Simulation summary

| formula | case | theory | remark | Ru 3d5/2 binding energy (referenced to the Fermi level, calibrated to one measured line) [eV] | ΔEB(Ru 3d5/2) relative to the substrate line [eV] |
|---|---|---|---|---|---|
| bare Ru(0001) | surface Ru atom (bonded to H and 9 Ru, and to S of the adsorbate; 0.1 Å above the adsorbate-free surface's top heavy atom) beside the adsorbed product of the step EtSH → SEt* + H* (EtSH dissociates at a bond to H), coverage 0.99 per nm² | RPBE ΔSCF on r²SCAN+rVV10 geometries | its lab check passed, but had no case like this; the product may have lower forms | 279.79 | -0.20 |